AlGa3In2As3P3 (P1) | DFT (LDA) | directional harmonic mean hole mass ⟨1/m_h*⟩⁻¹: 0.141 m_0 | ΔH_mix relative to In2Ga3AlAs6 (C2) and In2Ga3AlP6 (C2): 4.295 meV/atom
GaInTe2, atomically thin sheet | MS2 (remark: doubtful) | E_vac − E_CBM: 4.01 eV
NbSb3O10 (Cm) | SevenNet-0 (machine-learned potential) | formation energy from the elements: -1.56 eV atom⁻¹
coloradoite (mercury(II) telluride), (110) surface plane, 9.2-Å-thick slab | PET-OMat-S (machine-learned potential) | surface energy σ: 0.09 J/m²
NbN (I41md), (110) surface, 5.1 Å film | PW91 | computed smallest valence-to-conduction band gap at the same k-point: 0.299 eV
aluminium nitride (AlN), C incorporated on the N sublattice (C_{N}), site fraction 1/24 | HSE06@PBE | computed max. energy gap near E_F: 3.452 eV | computed highest occupied to lowest unoccupied eigenvalue gap: 1.353 eV | total spin magnetic moment of the cell: 1 μ_B | maximum local spin moment: 0.174 μ_B [experiment: undoped AlN (wurtzite, P63mc): band gap = 6.2 eV (298 K)]
GaSc2N3 (I4/mmm) | DFT (LDA) | computed band gap: 0.31 eV
Ga2Al3AsSb4 (R3m), (11-20) surface, 4.3 Å film | DFT-PBEsol | E_vac − E_CBM: 3.80 eV
NbTaCN (P3m1), neutral C-on-N antisite (C_{N}), 36-atom simulation cell | DFT-PBEsol | density of states within about 0.4 eV of the Fermi energy: 0.433 states/eV per atom
Mo3Ti3C2P4 (P-3m1), neutral Ti self-interstitial (Ti_{i}), 48-atom simulation cell | DFT (LDA) | density of states within about 0.4 eV of the Fermi energy: 0.433 states/eV per atom
β-trisilicon tetranitride (P63/m), C incorporated on the N sublattice (C_{N}) (site 2 of 2), x_C = 6.25% | DFT-PBEsol | total spin magnetic moment of the cell: 1 μ_B | maximum local spin moment: 0.343 μ_B
CoFeTe2 (P-4m2), atomically thin sheet, 1 monolayer | DFT (LDA) (remark: doubtful) | work function φ: 4.20 eV
PtSnS2Se2 (P-3m1), neutral vacant S site (Va_{S}), 24-atom simulation cell, with respect to the elemental phases | PBE+D3(BJ) | formation energy: 1.78 eV
MoWS2Te2 (Cm) | HSE06@PBE | computed smallest valence-to-conduction band gap at the same k-point: 1.500 eV
AlZnScO4 (R3m) | rigid-ion Morse (force field) | volume: 10.7 Å3/atom
MgGePb2N4 (I-4), In incorporated on the Ge sublattice (In_{Ge}), site fraction 1/4 | r²SCAN+D3(BJ) | density of states within about 0.4 eV of the Fermi energy: 0.191 states/eV per atom
ZrTi3Te4P2, neutral P vacancy (next to 4 Ti and 2 Zr) in a sheet, 20-atom cell, from the pure elements | PET-MAD-S 1.6 (machine-learned potential) | formation energy: 4.25 eV
Ga6Al2AsP5Sb2 (Pm) | GFN1-xTB (tight binding) | volume: 23.5 Å3/atom
TiTaSi4 (F222), Ni substituting for Si (14-fold site), 1 in 24 | DFT (r2SCAN) | density of states within about 0.4 eV of the Fermi energy: 0.320 states/eV per atom
AlInPAs (11-20) surface (P3m1), 6.2-Å-thick slab | DFT-PBE | nearest-neighbor distance averaged over all atoms: 2.451 Å | height difference between the highest and lowest nuclei in the film: 4.852 Å | minimum atomic pair distance r_min: 2.327 Å
AlInPSb (Pm) | DFT-PBE | computed max. energy gap near E_F: 0.237 eV | computed highest occupied to lowest unoccupied eigenvalue gap: 0.237 eV
ReSTe (001) surface (F-43m), 10.0-Å-thick slab | DFT-PBEsol | work function φ: 4.67 eV
Sb2SSeTe (P21/m), atomically thin sheet, 1 monolayer | PBE+D3 | E_vac − E_CBM: 4.23 eV
Co (Fm-3m), (111) surface, 16.2 Å film | PW91 | density of states within about 0.2 eV of the Fermi energy: 1.053 states/eV per atom | electron spin polarization in an energy window around E_F: -70.80 % | maximum local spin moment: 1.779 μ_B
SnHfGeSiO8 (P2) | DFT-PBE | speed of sound (shear waves, polycrystal): 3.708 km s⁻¹ | Debye temperature (elastic): 563.0 K
AlSc4N5 (C2/m), neutral vacant Sc site (Va_{Sc}) (site 1 of 2), 30-atom simulation cell | DFT-PBE | computed max. energy gap near E_F: 0.663 eV | computed highest occupied to lowest unoccupied eigenvalue gap: 0.000 eV
rutile titanium(IV) oxide (001) surface, 7.4-Å-thick slab | revPBE (remark: doubtful: it includes the strain energy of another functional's geometry) | surface energy σ: 1.34 J/m² [experiment: TiO2 (rutile, P42/mnm): mean surface energy = 2.2 J/m² (calorimetry)]
Zn2FeNb (110) surface (P4/mmm), 7.7-Å-thick slab | DFT-PBE | computed band gap: 0.00 eV
GaAl5P6 (C222), neutral Al-on-P antisite (next to 3 Al and 1 Ga), 24-atom cell | DFT-PBE (remark: doubtful: the moment doesn't fit the electron count, so bands are partly filled on this k-mesh) | total spin magnetic moment of the cell: 0.580 μ_B | maximum local spin moment: 0.051 μ_B
GeSi13 (R3m), neutral vacant Si site (Va_{Si}) (site 10 of 13), supercell size: 42 atoms, chemical potential limit: Si-rich | DFT (r2SCAN) (remark: doubtful: it includes the strain energy of another functional's geometry) | formation energy: 3.98 eV
PbLiOI (010) surface (C2/m), 8.1-Å-thick slab | DFT-PBE | surface energy σ: 0.19 J/m²
In3AsSb2 (Imm2), neutral vacant Sb site (Va_{Sb}) (site 2 of 2), 30-atom supercell under -0.75% (100) biaxial strain ({110} of the parent cubic lattice) | DFT-PBEsol | mean outward relaxation of the nearest neighbours around the defect: -0.197 Å | largest displacement magnitude among host-lattice atoms: 0.750 Å